DFT results

At the r2SCAN meta-GGA level, CdHg2Zn2Te5 in Imm2 shows an average volume per atom of 32.6 Å^3/atom.
According to DFT (PBEsol), a neutral Hf vacancy in HfNiGe in I-4m2 (under +2% of biaxial strain in the (001) plane (on the ordered crystal's own axes), 24-atom cell) has a mean radial shift ⟨Δr⟩ of the defect's first neighbours (negative if inward) of -0.031 Å and a maximum host-atom displacement Δr_max of 0.074 Å.
According to DFT-LDA, AlIn₂Ga₉Se₃S₉ in P31m (remark: doubtful: it includes the strain energy of another functional's geometry) has a formation energy of -0.70 eV atom⁻¹.
At the r2SCAN+D3(BJ)-ATM level, Zr₂IrAuSn₂ in R3m shows a formation energy of -0.86 eV atom⁻¹.
At the r2SCAN+D3(BJ) level, AlNbO₄ in Pbcn (remark: doubtful: it includes the strain energy of another functional's geometry) shows a formation energy of -3.10 eV atom⁻¹.
At the rev-vdW-DF2 level, ordered Hf₀.₅Ti₀.₅O₂(010) in P2₁2₁2 (7.6 Å film) shows an ionization energy of 6.73 eV.
According to DFT (PBEsol), TiVO4 in Pc has a density of states within about 0.4 eV of the Fermi energy of 0.373 states/eV per atom, a spin polarization near the Fermi level of 82.11 % and a largest on-site spin moment of 0.707 μB.
According to DFT (PBEsol), FeB-type ZrSi(100) (13.9 Å film) has a surface energy per unit area of 2.59 J/m².